DFT results

HSE12s predicts that a freestanding sheet of Sb2S3 (P-1) (2 monolayers) has a calculated lowest direct bandgap of 3.076 eV and a harmonic mean of the directional hole effective masses of 1.721 mₑ. In the lab, bulk Sb2S3 (Pnma) shows a smallest direct gap of 1.72 eV (single crystal, direct, optical absorption).
N12 gives InGaSe3 (Cmc21) a calculated lowest direct bandgap of 1.007 eV.